Calculated properties

Ca2GaSbSe5 (Cmc21); r²SCAN+rVV10; Bader volume averaged over Ca sites: 14.5 Å³; Bader volume averaged over Ga sites: 13.8 Å³; Bader volume averaged over Sb sites: 21.6 Å³; Bader volume averaged over Se sites: 31.9 Å³
GaZnSc4O (Cmcm, orthorhombic); r2SCAN meta-GGA; Bader volume averaged over Sc sites: 12.5 Å³; Bader volume averaged over Zn sites: 32.3 Å³; Bader volume averaged over Ga sites: 34.0 Å³; Bader volume averaged over O sites: 11.8 Å³
Ti12In3Sb (Pmmm); r2SCAN meta-GGA; Bader volume averaged over Ti sites: 14.8 Å³; Bader volume averaged over In sites: 27.3 Å³; Bader volume averaged over Sb sites: 29.2 Å³
Ba2AgAu2 (C2/m); r2SCAN meta-GGA; Bader volume averaged over Ba sites: 29.2 Å³; Bader volume averaged over Ag sites: 27.2 Å³; Bader volume averaged over Au sites: 34.9 Å³
ReLi3H6 (Cmc2_1, orthorhombic); r2SCAN meta-GGA; Bader volume averaged over Li sites: 3.4 Å³; Bader volume averaged over Re sites: 18.1 Å³; Bader volume averaged over H sites: 8.2 Å³
C4H32N2O20P4Zn (P-1, triclinic); r²SCAN+rVV10; Bader volume averaged over N sites: 12.5 Å³; Bader volume averaged over H sites: 2.7 Å³; Bader volume averaged over Zn sites: 8.7 Å³; Bader volume averaged over C sites: 9.5 Å³; Bader volume averaged over P sites: 3.4 Å³; Bader volume averaged over O sites: 17.5 Å³
GaBa3O (Pm-3m, cubic); r²SCAN+rVV10; Bader volume averaged over Ba sites: 30.1 Å³; Bader volume averaged over Ga sites: 51.3 Å³; Bader volume averaged over O sites: 15.8 Å³
Sr7Ir4O15 (P21); r2SCAN meta-GGA; Bader volume averaged over Sr sites: 16.5 Å³; Bader volume averaged over Ir sites: 11.7 Å³; Bader volume averaged over O sites: 13.3 Å³